First-principles data

Q: What does r²SCAN give for an O atom (bonded to 1 Ga and 2 Zn; 3.13 Å from the defect) at interstitial H (charge -1; as H on metal; nearest metals Zn at 1.6 Å, Zn at 1.7 Å, Ga at 3.7 Å, In at 3.8 Å and Zn at 3.9 Å) in amorphous InGaZnO4 of low density (4.75 g/cm³) (remark: not checked against measurements; a learned potential made the glass; usually not the lowest form at this charge; includes a lasting rearrangement of the glass; without the cell's charged background, about 0.2 eV higher per unit of positive charge; with the core hole its sign may differ)?
A: The initial-state O 1s core-level binding energy shift relative to the O average in the defect-free film is -0.29 eV and the initial-state oxygen 1s core-electron binding energy minus that of the same atom without the defect is -0.16 eV.